Q: What does ωB97X-D3(BJ) give for RuF₅ + H₂O₂ → Ru(OOH)F₄ + HF (gas-phase protonolysis)?
A: The Ru-O distance (new bond in the first product) is 1.85 Å, the Ru-O Mayer bond order (new bond in the first product) is 1.20, the Hirshfeld charge on the Ru in the first product is 0.95 e, the H-F distance (new bond in the second product) is 0.93 Å and the H-F Mayer bond order (new bond in the second product) is 0.97.

Q: What does ωB97X-D3(BJ) give for the protolytic elimination of HCl from Ru(OH)$_2$Cl$_2$ + H$_2$O to form Ru(OH)$_3$Cl in the gas phase?
A: The Ru-O distance (new bond in the first product) is 1.82 Å, the Ru-O Mayer bond order (new bond in the first product) is 1.01, the Hirshfeld charge on the Ru in the first product is 0.71 e, the H-Cl distance (new bond in the second product) is 1.28 Å and the H-Cl Mayer bond order (new bond in the second product) is 0.99.